[r2SCAN meta-GGA] barium niobium oxide (Ba5Nb4O15) (P-3m1, trigonal): ρ = 6.23 g/cc, crystal binding energy relative to isolated atoms = 6.46 eV per atom